First-principles data

At the HSE06 level, palmierite-type barium orthovanadate shows a magnetic moment of 0.0 μB/atom. At the r²SCAN level, RbNi12CuZn9Sb2 (space group P4/nmm) shows a magnetic moment of 0.0 μB/atom. At the HSE06 level, LiHgGaS3 (space group Cc) shows a magnetic moment of 0.0 μB/atom. According to r²SCAN, Ac6AsS5 (space group P6_3/mmc) has a magnetic moment of 0.0 μB/atom. According to r²SCAN+rVV10, Hg5Cd5Te2S8 (space group P21) has a magnetic moment of 0.0 μB/atom. At the r²SCAN+rVV10 level, 3R-molybdenum(IV) telluride shows a magnetic moment of 0.0 μB/atom. At the r²SCAN level, Zr4Ti3Ge2C6 (space group P6_3/mmc) shows a magnetic moment of 0.0 μB/atom. According to r²SCAN, Co2Pt5Cu2 (space group P-3m1) (remark: the magnetic order is undecided) has a magnetic moment of 0.0 μB/atom. At the r²SCAN level, HfMnIr2 (space group Fm-3m) shows a magnetic moment of 1.2 μB/atom. According to r²SCAN, ScTaW2C4 (space group Pnma) has a magnetic moment of 0.0 μB/atom. At the r²SCAN+rVV10 level, Rb17BaMg9OF35 (space group I4mm) shows a magnetic moment of 0.0 μB/atom. At the r²SCAN+rVV10 level, Y4O4NF (space group P-3m1) shows a magnetic moment of 0.0 μB/atom. At the r²SCAN+rVV10 level, Rb8Hg2In5VTe16 (space group P-42m) shows a magnetic moment of 0.0 μB/atom. At the r²SCAN+U level, K2LiMgMnO4 (space group Fddd) shows a magnetic moment of 0.0 μB/atom. According to r²SCAN+rVV10, Rb2Sc6Te9 (space group P-62m) has a magnetic moment of 0.0 μB/atom. At the r²SCAN+rVV10 level, Al2SbAs (space group P3m1) shows a magnetic moment of 0.0 μB/atom. At the r²SCAN level, MoHg7P13 (space group P-3) (remark: the magnetic order is undecided) shows a magnetic moment of 0.1 μB/atom. At the r²SCAN level, brookite titanium(IV) oxide shows a magnetic moment of 0.0 μB/atom. At the r²SCAN level, CsAg2AsSe3S (space group Ama2) shows a magnetic moment of 0.0 μB/atom. At the r²SCAN level, SnV16S24 (space group P-1) shows a magnetic moment of 0.0 μB/atom. According to r²SCAN, KZr3O2N2 (space group P-3m1) (remark: the magnetic order is undecided) has a magnetic moment of 0.1 μB/atom. At the r²SCAN+rVV10 level, MgCdZn2Te4 (space group I-42m) shows a magnetic moment of 0.0 μB/atom. According to r²SCAN+rVV10, KAg2VO4 (space group C2/c) has a magnetic moment of 0.0 μB/atom. At the r²SCAN level, Mg6Zn11As2Te14 (space group Fmm2) shows a magnetic moment of 0.0 μB/atom. According to r²SCAN+rVV10, InAl2Sb3 (space group Cc) has a magnetic moment of 0.0 μB/atom. At the r²SCAN+rVV10 level, Ca4Sn3Te7 (space group R-3m) shows a magnetic moment of 0.0 μB/atom. At the r²SCAN+rVV10 level, Y10O9(O2)6 (space group P-1) shows a magnetic moment of 0.0 μB/atom. According to r²SCAN, TaAu2 (space group I4/mmm) has a magnetic moment of 0.0 μB/atom. At the r²SCAN+rVV10 level, Nb5Hg2Te2 (space group I4/mmm) shows a magnetic moment of 0.0 μB/atom. At the r²SCAN level, Ba3GeNb32O56 (space group Pm) shows a magnetic moment of 0.0 μB/atom. At the r²SCAN level, V3Ge5As (space group C2) (remark: the magnetic order is undecided) shows a magnetic moment of 0.2 μB/atom. According to r²SCAN, YHfTi2Ta3N10 (space group Amm2) has a magnetic moment of 0.0 μB/atom.